{"compound": "baddeleyite (zirconium dioxide)", "system": "Y dopant on a Zr site neighboring a C dopant on an O site, charge +3, on the O site with 3 Zr at 2.05 to 2.16 Å, atom: C with 2 O at 1.30 to 1.33 Å and 2 Zr at 2.45 to 2.62 Å, part of the defect", "method": "PBEsol ΔSCF on r2SCAN geometries", "remark": "such values missed their lab check; less sure, as charge may have moved towards the hole", "core-level C 1s binding-energy shift (relative to interstitial C at charge +4) [eV]": -3.01}
{"compound": "zinc(II) selenide (ZnSe)", "system": "selenium divacancy, minimum-energy configuration at every charge state", "method": "HSE06", "remark": "the pair may not be bound; not checked against measurements", "change in formation energy at a hydrostatic volume change of -1.5% (charge +4, Fermi level at the valence band top) [meV]": 334, "change in formation energy at a hydrostatic volume change of +1.5% (charge +4, Fermi level at the valence band top) [meV]": -339, "change in formation energy at -2% biaxial strain in the (001) plane in the most favourable orientation (charge +4, Fermi level at the valence band top) [meV]": 565, "change in formation energy at +2% biaxial strain in the (001) plane in the most favourable orientation (charge +4, Fermi level at the valence band top) [meV]": -42, "change in formation energy at -1% strain under uniaxial stress along [110] in the most favourable orientation (charge +4, Fermi level at the valence band top) [meV]": 262, "change in formation energy at +1% strain under uniaxial stress along [110] in the most favourable orientation (charge +4, Fermi level at the valence band top) [meV]": -5}
{"compound": "single C atom on free-standing single-layer 1H-WSe2 with a monovacancy in the upper Se plane", "method": "HSE06-D3(BJ) on r2SCAN+rVV10 geometries", "remark": "r2SCAN+rVV10 missed the one such barrier measured; bonds of the sheet break open; partly strain, at r2SCAN+rVV10's lattice constant", "energy relative to the free atom (at the transition state for passing through) [eV]": -2.47}
{"compound": "adsorbate-free Pt(111) surface", "system": "ordered monolayer of the phosphonic acid C8H19O3P (R-PO(OH)2 → RPO3* + H2, R = octyl), 4.28 molecules/nm², 2 per cell", "method": "rev-vdW-DF2", "remark": "this kind of calculation missed its lab check", "monolayer thickness (from the uncoated surface's top atom to the molecules', not counting H) [Å]": 10.7}
{"compound": "first saddle point along the Si–Ge bond-breaking path for Si(GeH3)(OH)2-GeH3 (SiGe cluster model) + H2O in the aqueous phase", "system": "6 further explicit waters, in pure water, associative path; at this point: Si-O forms", "method": "B3LYP-D4/C-PCM", "Si-Ge distance (bond to the leaving group) [Å]": 2.451, "magnitude of the imaginary frequency [cm-1]": 104, "Si-O distance (forming bond) [Å]": 2.276, "angle between the forming bond and the bond to the leaving group [degrees]": 179}
{"compound": "La2O3(0001) (hexagonal, hydroxylated, 10.0 OH/nm²)", "system": "C atom (in C6H6N; bonded to N and 2 C) of the adsorbed product of the step OH* + aniline → NHPh* + H2O, adsorption density 0.83 nm⁻²", "method": "r2SCAN on r2SCAN+rVV10 geometries", "remark": "one of several forms of this termination; the surface is metastable, as it has a lower form; the product may have lower forms; a little less sure, as it converged slowly", "Bader charge of C (with the core hole, counting its charge) [e]": -0.80, "adsorbate's gain of Bader electrons with the core hole (which overstates the charge transfer)": 0.15}
{"compound": "trinickel aluminide (Ni3Al)", "space_group": "#221", "system": "Cu3Au-type (L1_2), tensile loading in the [100] direction, zero transverse and shear stresses", "method": "PBEsol", "remark": "past the first instability in PBEsol", "strain energy (at 27.5% tensile strain) [meV/atom]": 360.6, "strain energy (at 30% tensile strain) [meV/atom]": 418.5, "strain energy (at 32.5% tensile strain) [meV/atom]": 477.6, "strain energy (at 35% tensile strain) [meV/atom]": 537.4, "strain energy (at 37.5% tensile strain) [meV/atom]": 597.0, "strain energy (at 40% tensile strain) [meV/atom]": 655.6}
{"compound": "SiH3Cl adsorbed on Si-terminated PtSi(011) (axes b < a < c) precovered with 3.8 CH2CHCH2 per nm²", "system": "supercell area of 1.58 nm²", "method": "rev-vdW-DF2", "remark": "this method missed its lab check on clean surfaces", "adsorption energy (negative if bound) [eV]": -0.35, "change in adsorption energy from the clean surface (positive if weaker) [eV]": -0.03}
{"compound": "two-layer HfSSe on HfS2 heterostructure in the AbC AcB stacking, with Se-Hf-S sequence from the bottom in the top layer", "system": "registry given bottom first, anions in caps, strained to a shared lattice constant a", "method": "LDA", "remark": "not checked against measurements", "valence band maximum relative to the vacuum above [eV]": -5.708, "conduction band minimum relative to the vacuum above [eV]": -5.320}
{"compound": "a single Ti adatom on monolayer MoSe2", "method": "HSE06//r2SCAN+rVV10", "remark": "the same calculation in r2SCAN+rVV10 missed its lab check on barriers", "hopping diffusion barrier in the easiest direction [eV]": 0.432}
{"compound": "diamond-cubic Ge", "space_group": "Fd-3m", "system": "Ga on Ge's site next to S on Ge's site, at the measured lattice, charge 0, spin 1/2, about C3v symmetry, nucleus: Ge with 4 Ge at 2.45 to 2.46 Å, 9.78 Å from the atom with the most spin, mean of 3 alike", "method": "r2SCAN on HSE06 geometries", "remark": "the cell is far too small for this state; sensitive to the k-mesh; rough, as it's sensitive to the k-mesh; the isotropic part lacks core polarization", "isotropic ⁷³Ge hyperfine coupling a [MHz]": -7.34, "axial ⁷³Ge hyperfine coupling b (A∥ = a + 2b) [MHz]": -0.13}
{"compound": "an N vacancy near the interface of SiO2 on GaN(1-100)", "system": "0.5 Å into the GaN from interface 1, at a site bonded to 3 Ga + 1 Si", "method": "r2SCAN", "remark": "one site in one model; one charge is only metastable; the same calculation in HSE06 missed its lab check", "transition level above valence band of GaN (-1/-2) [eV]": 3.48}
{"compound": "CH3CCC(CH3)O(ads) → CH3CCCCH3(ads) + O(ads) on CoSi2(110) with mixed Co/Si termination", "method": "rev-vdW-DF2", "remark": "this method missed its lab check; the saddle has no imaginary mode on a rigid slab", "activation barrier from the adsorbed reactant [eV]": 0.74, "energy of the transition state relative to the gas-phase reactant [eV]": -2.37}
{"compound": "Ir(C2H4)2Cp adsorbed on Ir(211) precovered with 1.6 (Cp) per nm²", "system": "supercell area of 1.82 nm²", "method": "rev-vdW-DF2", "shortest bond from adsorbate Ir to surface Ir [Å]": 2.62, "shortest bond from adsorbate C to surface Ir [Å]": 2.13, "longest Ir-C bond length within the adsorbate [Å]": 2.17, "longest C-C bond length within the adsorbate [Å]": 1.52}
{"compound": "3C-silicon carbide", "system": "Au dopant on a Si site, 3C polytype, charge 0, spin 3/2, about Td symmetry, nucleus: Si with 4 C at 1.85 to 1.89 Å, 3.12 Å from the atom with the most spin, mean of 12 alike", "method": "HSE06", "remark": "the isotropic part lacks core polarization", "isotropic ²⁹Si hyperfine coupling a [MHz]": 4.00, "axial ²⁹Si hyperfine coupling b (A∥ = a + 2b) [MHz]": -0.25}
{"compound": "NbN", "space_group": "P-6m2", "system": "interstitial Li", "method": "r2SCAN", "Bader charge of Li [e]": 0.76, "magnetic moment of Li [μB]": 0, "relaxation volume [Å³]": 6.3, "shortest Li-N distance [Å]": 1.75}
{"compound": "lanthanum-substituted HfO2 in the polar oIII phase (Pca2_1, 12.5 cat.% dopant aggregated on neighboring cation sites, compensated by V_O on 3.12% of the O sublattice)", "system": "uniform P → −P switching, O through the cation planes via Pbcm, unstressed Hf28La4O62 cell", "method": "HSE06 on r2SCAN+rVV10 geometries", "remark": "not checked against measurements; the polar phase is strongly distorted", "switching barrier [meV per formula unit]": 255.1}
{"compound": "Zn2SnO4 (P4122) doped with 3.1×10^21 cm^-3 Cl on O sites (6.25% substitution)", "system": "periodic array of neutral dopants, site beside 3 Zn and 1 Sn, at the undoped r2SCAN lattice, no spin-orbit coupling", "method": "HSE06 on r2SCAN geometries", "remark": "not checked against measurements", "Fermi level above the conduction band edge (undoped host with as many electrons in rigid bands) [eV]": 1.938, "density of states at the Fermi level (undoped host with as many electrons in rigid bands) [per eV per cm³]": 3.4e+21}
{"compound": "sapphire (aluminum oxide)", "system": "Mg dopant on an Al site neighboring a Ca dopant on an Al site, charge -1, spin 1/2, about C1 symmetry, nucleus: Mg with 6 O at 1.91 to 2.21 Å, part of the defect, 1.99 Å from the atom with the most spin", "method": "r2SCAN on HSE06 geometries", "quadrupole coupling eQVzz/h of ²⁵Mg [MHz]": 7.37, "net spin on the atom (in its Voronoi cell) [electrons]": -0.003}
{"compound": "TiN(100) after 2.8 per nm² N-to-3 F replacements on the bare surface", "system": "recoil ejection of TiF4 from the surface, 9.062 eV recoil along the outward surface normal applied to TiF4 as a unit, bridging ligands included, 1 Ti-N and 4 F-Ti surface bonds, Ti 0.20 Å beneath the topmost atom, 0.71 nm² supercell, T = 0 K, single MD trajectory", "method": "r2SCAN molecular dynamics", "greatest force pulling the TiF4 back [eV/Å]": 5.68, "rise of the TiF4 at the greatest force [Å]": 0.370, "angle of its flight from the normal (as the TiF4 comes clear) [degrees]": 0, "kinetic energy of its lateral motion (as the TiF4 comes clear) [eV]": 0.00, "kinetic energy of its rotation and vibration (as the TiF4 comes clear) [eV]": 0.86, "kinetic energy of the slab (as the TiF4 comes clear) [eV]": 0.79}
{"compound": "gas-phase reaction Hf(MeCp)2(CH3)2 + Si(O)(OSiH3)2 → Hf(OSi(OSiH3)2(cyclo[C(CH3)CHCHCHCH]))(MeCp)(CH3)2", "system": "second reactant: a molecular model of a silanone, which is an Si=O; surface modeled: silica", "method": "r2SCAN-D4//ωB97X-D3(BJ)", "remark": "not checked against measurements", "reaction enthalpy at 298 K [kJ/mol]": -223.2}
{"compound": "amorphous indium gallium oxide with an atomic In:Ga ratio of 3:1", "system": "O atom (bonded to 4 In; 2.80 Å from the defect) at an O vacancy holding one H (charge +1; as H on metal; the missing O was bonded to 3 In and 1 Ga; nearest metals In at 2.1 Å, Ga at 2.2 Å, In at 2.2 Å, In at 2.5 Å and In at 3.4 Å)", "method": "r2SCAN", "remark": "such values missed their lab check; a learned potential made the glass", "quadrupole coupling C_Q of ¹⁷O [MHz]": 2.30, "field-gradient asymmetry η": 0.67}
{"compound": "cassiterite (stannic oxide)", "system": "Rh dopant on a Sn site, charge +1, spin 1, about D2h symmetry, nucleus: O with 1 Rh at 1.95 Å and 2 Sn at 2.14 Å, 1.95 Å from the atom with the most spin, mean of 2 alike", "method": "r2SCAN on HSE06 geometries", "remark": "in a test radical the isotropic part was over 25% off the all-electron value", "isotropic ¹⁷O hyperfine coupling a [MHz]": -8.55, "axial ¹⁷O hyperfine coupling b (A∥ = a + 2b) [MHz]": -9.14}
{"compound": "an α-In2Se3-type monolayer of Ga2Se2Te (Se-Ga-Se-Ga-Te from the bottom)", "system": "the polar form is the one with its fourfold metal below, in a form with sixfold metals and the middle anion centred (AbCaB), on the polar form's lattice", "method": "HSE06 on r2SCAN+rVV10 geometries", "remark": "not checked against measurements", "energy relative to the polar form [meV per 5-atom cell]": 618.23}